Simulation summary

formula, space group, case, method, remark, electron effective mass [m_e]
NbSeSH, R3m, -4.5% [11-20] uniaxial strain, AM05, doubtful, 0.65
BaTa2Se2S4, Cm, at 0.5 GPa, MS-B86bl, -, 0.99
Ge2H4O2SSe, Pc, under 2 GPa pressure, r2SCAN+D3(BJ), -, 0.83
FeSbTe, P2_1/c, -, revTPSS, doubtful, 1.56